First-principles data

baddeleyite-type HfO2, nearest-neighbor Mg_Hf–Zr_Hf pair, charge -1, spin 1/2, about C1 symmetry, nucleus: O with 1 Zr at 1.97 Å, 1 Mg at 2.02 Å and 1 Hf at 2.07 Å, 2.77 Å from the atom with the most spin | r2SCAN on HSE06 geometries (remark: this charge is never the stable one; in a test radical the isotropic part was over 25% off the all-electron value) | ¹⁷O hyperfine coupling (Axx + Ayy + Azz)/3: -7.31 MHz | electron–nuclear dipolar coupling constant T for ¹⁷O (A∥ = A_iso + 2T): -5.89 MHz